Computed values

At the r²SCAN level, the (10-11) surface of MoP (P-6m2) (WC-type structure, 16.8 Å slab, relaxed in the 1×1 cell, cut between atomic planes 1.75 Å apart, with Mo outermost on one side and P on the other, on the side cut with Mo outermost, for the Mo atom 2.47 Å below the outermost atom) (remark: r2SCAN probably overstates the clean faces' magnetism) shows a z − z_bulk (z along the outward surface normal) of -0.11 Å, an in-plane shift Δr∥ from the bulk lattice site of 0.09 Å, a QTAIM atomic charge of 0.71 e, a closest Mo-P contact of 2.377 Å and a local magnetic moment of 0.07 Bohr magnetons.

According to PBEsol, a step kink (step edge ∥ [1-11]) on the (110) surface of nickel monoaluminide (NiAl) (Pm-3m) (unreconstructed, from the vicinal (10 7 -2) surface with kinks 11.6 Å apart and terraces 8.5 Å wide, the sort of kink that has 0.5 more Al atoms than the crystal and its terraces would have, mean over the Al atoms with 12 neighbours within 2.98 Å) has an outward displacement from the bulk position normal to the vicinal surface of 0.16 Å and a mean signed deviation of bond lengths from their bulk values of 0.9 %.

According to PBEsol, the B step (close-packed, with a triangular microfacet) on the (111) surface of Pt (Fm-3m) (unreconstructed, one layer high, from the vicinal (221) surface with terraces 8.0 Å wide, mean over the Pt atoms with 9 neighbours within 3.32 Å) has an outward displacement from the bulk position normal to the vicinal surface of 0.01 Å, a mean signed deviation of bond lengths from their bulk values of -1.0 % and a centre of the occupied d band (εd − EF) of -2.88 eV.

At the r²SCAN level, the (210) facet of cobalt disilicide (CoSi₂) (Fm-3m) (fluorite-type structure, 15.4 Å slab, relaxed in the 1×1 cell, cut between atomic planes 0.59 Å apart, with Co outermost on one side and Si on the other, on the side cut with Si outermost, for the Co atom 0.46 Å below the outermost atom) (remark: r2SCAN probably overstates the clean faces' magnetism) shows a z − z_bulk (z along the outward surface normal) of 0.02 Å, an in-plane shift Δr∥ from the bulk lattice site of 0.03 Å, a QTAIM atomic charge of -0.79 e and a closest Co-Si contact of 2.235 Å.

According to PBEsol, the step edge parallel to [1-10] between (110) terraces of iridium (Ir) (Fm-3m) (unreconstructed, one layer high, from the vicinal (5 5 -1) surface with terraces 9.6 Å wide, for the Ir atom with 9 neighbours within 3.25 Å) has an outward displacement from the bulk position normal to the vicinal surface of -0.07 Å, a mean signed deviation of bond lengths from their bulk values of -1.5 % and a centre of the occupied d band (εd − EF) of -3.35 eV.

According to r²SCAN, the (111) IrAl surface (Pm-3m) (15.5 Å slab, relaxed in the 1×1 cell, cut between atomic planes 0.86 Å apart, with Al outermost on one side and Ir on the other, on the side cut with Al outermost, for the Al atom 1.45 Å below the outermost atom) (remark: r2SCAN probably overstates the clean faces' magnetism) has a z − z_bulk (z along the outward surface normal) of 0.20 Å, an in-plane shift Δr∥ from the bulk lattice site of 0.00 Å, a QTAIM atomic charge of 2.12 e and a closest Al-Ir contact of 2.51 Å.

According to PBEsol, the step edge parallel to [1-10] between (110) terraces of rhodium (Rh) (Fm-3m) (unreconstructed, one layer high, from the vicinal (3 3 -1) surface with terraces 5.7 Å wide, for the Rh atom with 11 neighbours within 3.20 Å) has an outward displacement from the bulk position normal to the vicinal surface of 0.03 Å, a mean signed deviation of bond lengths from their bulk values of -0.3 % and a centre of the occupied d band (εd − EF) of -2.96 eV.

According to PBEsol, a step kink (step edge ∥ [011]) on the (100) surface of aluminum (Al) (Fm-3m) (unreconstructed, from the vicinal (29 -5 3) surface with kinks 11.4 Å apart and terraces 10.3 Å wide, mean over the Al atoms with 10 neighbours within 3.41 Å) has an outward displacement from the bulk position normal to the vicinal surface of 0.08 Å and a mean signed deviation of bond lengths from their bulk values of 0.4 %.

At the r²SCAN level, the (110) NiGa surface (Pm-3m) (16.3 Å slab, relaxed in the 1×1 cell, cut between atomic planes 2.03 Å apart, with Ni and Ga outermost on both sides, for the Ni atom 0.25 Å below the outermost atom) shows a z − z_bulk (z along the outward surface normal) of -0.10 Å, an in-plane shift Δr∥ from the bulk lattice site of 0.00 Å, a QTAIM atomic charge of -0.29 e and a closest Ni-Ga contact of 2.401 Å.